Within rev-vdW-DF2, the band of the umbrella of CH3 bonded to N (2 modes per cell) at the reacting site after the step O-HfCl3* + Me2NNH2 → O-HfCl2(NHNMe2)* + HCl (earlier: HfCl4 binds at O-H and loses Cl as HCl) on hydroxylated α-cristobalite SiO2(101) (single silanols, 4.9 OH/nm²) (lateral cell size 1.6 nm²) (remark: such values missed their lab check in r2SCAN+rVV10; the product may have lower forms) is found to have a harmonic wavenumber (intensity-weighted mean) of 1389 cm-1.